First-principles data

Calculations on the (001) surface plane of Pt$_{4}$In intermetallic (space group Imma, #74) (film 13.9 angstroms in thickness) with HISS (remark: doubtful: it includes the strain energy of another functional's geometry) yield a surface energy of 1.66 J/m^2.
Calculations on the (110) surface plane of VW$_{3}$Cr$_{4}$ intermetallic (space group P4/mmm, #123) (film 8.4 angstroms in thickness) with DFT-PBEsol yield a surface energy of 3.47 J/m^2.
Calculations on the (110) surface plane of MoPtPdNi intermetallic (space group P4mm, #99) (film 5.7 angstroms in thickness) with EAM (force field) yield a surface energy of 1.99 J/m^2.
With DFT-r2SCAN, we obtain for the (10$\bar{1}$1) surface plane of Ti$_{2}$V$_{2}$W$_{3}$ intermetallic (space group R$\bar{3}$m, #166) (film 7.5 angstroms in thickness) a surface energy of 2.62 J/m^2.
Calculations on the (010) surface of GaAl4AsSb4 (space group Imm2) (10.7 Å film) with PET-OMat-S (machine-learned potential) yield a surface energy of 0.57 J/m^2.
With DFT (LDA), we obtain for the (110) surface of Cu2HgGeSe2Te2 (space group Fmm2) (8.9 Å film) (remark: doubtful: it includes the strain energy of another functional's geometry) a surface energy of 0.77 J/m^2.
With MACE-MPA-0 (machine-learned potential), we obtain for the (100) surface of Ti3Zn2Ga (space group Cmmm) (7.9 Å film) a surface energy of 1.62 J/m^2.
Calculations on the (101) surface plane of iridium(IV) oxide (space group P4$_{2}$/mnm, #136) (film 10.3 angstroms in thickness) with DFT (LDA) (remark: doubtful: it includes the strain energy of another functional's geometry) yield a surface energy of 2.22 J/m^2.
Calculations on the (110) surface plane of NbPt$_{2}$ intermetallic (space group I4/mmm, #139) (film 7.2 angstroms in thickness) with DFT-HSE06 (remark: doubtful: it includes the strain energy of another functional's geometry) yield a surface energy of 1.88 J/m^2.
With DFT-r2SCAN, we obtain for the (001) surface plane of lithium uranium nitride LiUN$_{2}$ (space group I4$_{1}$/amd, #141) (film 8.3 angstroms in thickness) (remark: doubtful: it includes the strain energy of another functional's geometry) a surface energy of 0.90 J/m^2.
Calculations on the (110) surface of RhCoZnSn (space group F-43m) (6.4 Å film) with DFT-r2SCAN (remark: doubtful: it includes the strain energy of another functional's geometry) yield a surface energy of 1.25 J/m^2.
With DFT-PBEsol, we obtain for the (001) surface plane of Ti$_{8}$Ir$_{2}$Ga intermetallic (space group C2/m, #12) (film 11.9 angstroms in thickness) a surface energy of 2.59 J/m^2.
With DFT-r2SCAN, we obtain for the (100) surface plane of yttrium scandium nitride YSc$_{2}$N$_{3}$ (space group P2$_{1}$/m, #11) (film 5.6 angstroms in thickness) a surface energy of 2.95 J/m^2.
With DFT-r2SCAN, we obtain for the (010) surface plane of BaMgAuGa$_{2}$ intermetallic (space group Imm2, #44) (film 11.4 angstroms in thickness) a surface energy of 0.84 J/m^2.
With DFT-HSE06, we obtain for the (100) surface plane of Cd$_{5}$S$_{2}$Te$_{3}$ (space group Imm2, #44) (film 6.6 angstroms in thickness) a surface energy of 0.28 J/m^2.
With r²SCAN+D3(BJ)-ATM, we obtain for the (110) surface plane of zircon-type scandium orthovanadate (space group I4$_{1}$/amd, #141) (film 7.2 angstroms in thickness) (remark: doubtful: it includes the strain energy of another functional's geometry) a surface energy of 1.02 J/m^2.
With DFT-r2SCAN, we obtain for the (100) surface plane of gold indium telluride AuInTe$_{2}$ (space group P2$_{1}$, #4) (film 6.8 angstroms in thickness) (remark: doubtful: it includes the strain energy of another functional's geometry) a surface energy of 0.02 J/m^2.
Calculations on the (110) surface plane of strontium rhodium arsenide SrRh$_{2}$As$_{2}$ (space group P2$_{1}$/c, #14) (film 7.8 angstroms in thickness) with rev-vdW-DF2 (remark: doubtful: it includes the strain energy of another functional's geometry) yield a surface energy of 0.89 J/m^2.
Calculations on the (110) surface plane of HfZr$_{5}$Ru$_{4}$ intermetallic (space group P4/mmm, #123) (film 9.1 angstroms in thickness) with DFT-r2SCAN yield a surface energy of 2.02 J/m^2.
With r²SCAN+SOC, we obtain for the (101) surface of MoPt (space group P4/mmm) (9.0 Å film) a surface energy of 2.27 J/m^2.
Calculations on the (100) surface plane of Sr$_{3}$PdCu intermetallic (space group P2$_{1}$/m, #11) (film 14.1 angstroms in thickness) with DFT (LDA) (remark: doubtful: it includes the strain energy of another functional's geometry) yield a surface energy of 0.72 J/m^2.
Calculations on the (100) surface of Cd2ZnS2Te (space group Imm2) (6.2 Å film) with DFT-r2SCAN (remark: doubtful: the cells may differ in a second way, such as a distortion that only some of them made, so their differences needn't come from the stated change) yield a surface energy of 0.37 J/m^2.
With DFT-r2SCAN, we obtain for the (010) surface plane of dimagnesium silicate (space group Fddd, #70) (film 4.7 angstroms in thickness) a surface energy of 0.79 J/m^2.
With DFT-HSE06, we obtain for the (010) surface of SrBiO2Cl (space group P21/m) (8.4 Å film) a surface energy of 0.46 J/m^2.
Calculations on the (11$\bar{2}$0) surface plane of lanthanum zinc silicide LaZnSi (space group P$\bar{6}$m2, #187) (film 16.7 angstroms in thickness) with AM05 (remark: doubtful: it includes the strain energy of another functional's geometry) yield a surface energy of 1.49 J/m^2.
With DFT-PBEsol, we obtain for the (10$\bar{1}$0) surface plane of TiMo$_{2}$ intermetallic (space group P$\bar{3}$m1, #164) (film 7.6 angstroms in thickness) a surface energy of 3.02 J/m^2.
Calculations on the (100) surface plane of AgBiSF$_{2}$ (space group Cmcm, #63) (film 7.6 angstroms in thickness) with PET-MAD-S 1.6 (machine-learned potential) yield a surface energy of 0.25 J/m^2.
With vdW-DF, we obtain for the (010) surface plane of gold silver bismuth selenide AuAgBiSe$_{3}$ (space group P2$_{1}$/m, #11) (film 6.1 angstroms in thickness) (remark: doubtful: it includes the strain energy of another functional's geometry) a surface energy of 0.27 J/m^2.
With r²SCAN+SOC, we obtain for the (100) surface of RbMgAgTe2 (space group I-4m2) (9.0 Å film) (remark: doubtful: it includes the strain energy of another functional's geometry) a surface energy of 0.35 J/m^2.
Calculations on the (010) surface plane of AgCu$_{2}$AuSn$_{2}$ intermetallic (space group Cmcm, #63) (film 12.6 angstroms in thickness) with DFT-r2SCAN yield a surface energy of 0.60 J/m^2.
With DFT-r2SCAN, we obtain for the (001) surface plane of rock-salt yttrium monoselenide (film 8.5 angstroms in thickness) a surface energy of 0.50 J/m^2.
Calculations on the (110) surface plane of tantalum(IV) oxide (space group I4$_{1}$/a, #88) (film 3.4 angstroms in thickness) with DFT-r2SCAN yield a surface energy of 1.30 J/m^2.